gaseous Ni(PF3)2⁺, doublet, cation of: bis(trifluorophosphine)nickel | ωB97X-D3(BJ) | Ni-P distance (center to ligand) 2.263 Å | P-Ni-P angle 179 degrees
the reaction cyclo[CCCCHCHCH]* → CCHCHCHCC* on Ir(211) | RPBE//rev-vdW-DF2 | activation barrier from the adsorbed reactant 1.16 eV
amorphous InGaZnO4 with 6.9 OH per nm², Cl atom (bonded to B) of intact adsorbed BCl3, coverage 0.86 per nm² | HSE06 ΔSCF on r2SCAN+rVV10 geometries (remark: its lab check passed, but had no case like this; one small patch, and a learned potential made the glass; the surface is metastable, as it has a lower form; a bond of the surface opens) | core-level Cl 2p3/2 binding energy (from the vacuum level of the adsorbate-free surface, calibrated to one measured line) 204.10 eV
gaseous CH2Ph, name: benzyl radical | CCSD(T)//ωB97X-D3(BJ) (remark: not checked against measurements) | vertical ionization energy 7.21 eV | vertical electron affinity 0.80 eV | anion vertical detachment energy 0.93 eV
cubic MgO [Fm3̄m], shear displacement of 1/6[1̄1̄2] across the (111) slip plane | DFT-r2SCAN | slip vector length 1.716 Å
reaction of H₂O₂ with Si(OH)₂(SiH₃)₂ in water to give H₂O and Si(OH)₂(SiH₃)(OSiH₃), solutes in molecular (undissociated) form, 1 M in pure water, implicit solvation only | r2SCAN-D4/SMD//B3LYP-D4 (remark: checked against only a few measurements) | Gibbs energy of reaction at 25 °C -534.9 kJ/mol
Si-I, substitutional Sc, spin-polarized, total moment 0 μB at charge state +1 and 1 μB at charge state 0, not the lowest-energy structure but a metastable one at charge state +1 | DD-r2SCAN (remark: one charge would lose its carrier to a band; such values missed their lab check) | effective phonon energy (charge +1, along the +1/0 configuration coordinate) 13 meV | relaxation energy (charge 0, from the geometry of charge +1) 0.21 eV | Huang Rhys factor (charge 0, from the geometry of charge +1) 19 | effective phonon energy (charge 0, along the +1/0 configuration coordinate) 11 meV | emission width at 0 K (electron capture at charge +1) 0.07 eV
ligand redistribution TiCl₄(g) + Al(CH₃)₃(g) → Ti(CH₃)Cl₃(g) + Al(CH₃)₂Cl(g) | PBE0-D3(BJ)//ωB97X-D3(BJ) (remark: not checked against measurements) | reaction enthalpy at 298 K -16.6 kJ/mol
the reaction Si3H8* → SiH3SiH2* + SiH3* on Ni/Si-terminated NiSi(010) (axes b < a < c) | r2SCAN+rVV10//rev-vdW-DF2 (remark: the same calculation in rev-vdW-DF2 missed its lab check) | energy of the transition state relative to the gas-phase reactant -1.28 eV
HfO₂ with the monoclinic P21/c structure, Er acceptors on 12.5% of the cation sublattice, O-site vacancies (3.12%) providing charge compensation, σ = 0, single SQS configuration, Hf₂₈Er₄O₆₂ | DFT-HSE06 (remark: not checked against measurements) | mean optical permittivity 4.16
an isolated pair of neutral Na and Tc atoms, lowest electronic state found, relative to the separate atoms | scalar-relativistic CCSD(T) (remark: not checked against measurements) | interaction energy (1.3 Å apart) 24.81 eV | interaction energy (1.4 Å apart) 16.39 eV | interaction energy (1.5 Å apart) 11.07 eV | interaction energy (1.6 Å apart) 7.726 eV | interaction energy (1.8 Å apart) 3.669 eV
a-Si₃N₄ slab terminated by NH₂ (4.3 nm⁻²) and NH (4.3 nm⁻²), MoO2Cl2 adsorbed on a full inhibitor layer of pinacolborane (bound by HBpin + H* → BC6H12O2* + H2; 1.7 per nm²), less one molecule per cell,, 1.16 nm² periodic slab model | r2SCAN+rVV10 (remark: not checked against measurements; one patch of a glass that a learned potential made; the slab has a lower form) | molecular adsorption energy (negative if bound) -1.47 eV
tetragonal Hf₀.₅Zr₀.₅O₂:Ce (P42/nmc, Ce at 6.25% of cations), on a (001) polar-phase template at -3% epitaxial strain, in its own energetically favored orientation, one Hf₁₅Zr₁₅Ce₂O₆₄ quasirandom configuration | r2SCAN+rVV10 | effective coordination number of Ce 7.5 | mean bond length of Ce 2.272 Å | effective coordination number of Hf 6.4 | mean bond length of Hf 2.122 Å | effective coordination number of Zr 6.7 | mean bond length of Zr 2.142 Å
P substituting for Si at the (131) twin boundary in C54 TiSi2, substituting for Si 0.4 Å from the boundary plane, one solute atom per 0.73 nm², with a the shortest axis and c the longest | DFT-r2SCAN (remark: not checked against measurements) | segregation energy from a substitutional site in bulk TiSi2 (negative if bound) -0.09 eV
bond-breaking step that turns adsorbed C₂H₅ into adsorbed CH₃CH plus hydrogen adatom on Co/Si-terminated CoSi₂(110) | harmonic transition-state theory on rev-vdW-DF2 (remark: this method missed its lab check on barriers) | log10 of the forward rate constant in s⁻¹ (200 °C) 8.3 | log10 of the forward rate constant in s⁻¹ (300 °C) 9.1 | log10 of the forward rate constant in s⁻¹ (400 °C) 9.6 | log10 of the backward rate constant in s⁻¹ (300 °C, per site at unit coverages) 8.1
Ru solute atom at the [11̄0]-axis Σ11 symmetric tilt CSL boundary on the (332) plane of fcc Cu, 1.20 nm² per solute atom | DFT-r2SCAN (remark: this method missed its lab check) | segregation energy from a substitutional site in bulk Cu (negative if bound) (most stable site) -0.06 eV